Calculated properties

Mn2PdNi9 (P4/mmm) was studied in SevenNet-l3i5 (machine-learned potential), where its elastic constant C44 equals 93.39 GPa and its Poisson's ratio (Hill average) equals 0.330.
Fe4GaAl3 (Pmmm) was studied in r²SCAN (remark: doubtful: it includes the strain energy of another functional's geometry), where its formation energy equals -0.07 eV/atom.
The (100) face of SrMnSb2 (P4/nmm) (6.5 Å slab) was studied in BLYP (remark: not the ground state), where its net magnetic moment equals 0.55 μB/atom.
The (110) face of YPdNiIn (F-43m) (7.0 Å slab) was studied in HSEsol+SOC, where its work function equals 3.70 eV.